First-principles data

Q: What does WC give for tetragonal SrScSb (100) (P4/nmm, no. 129) (film 4.5 angstroms in thickness) (remark: doubtful: it includes the strain energy of another functional's geometry)?
A: The surface formation energy is 0.98 J m-2.

Q: What does r2SCAN+D3(BJ)-ATM give for a C substitutional on N (C_N) (site 8 of 8) in triclinic Hf2Zr5TaN8 (P1, no. 1) (1-in-16 replacement)?
A: The density of states within about 0.4 eV of the Fermi energy is 0.258 states/eV per atom.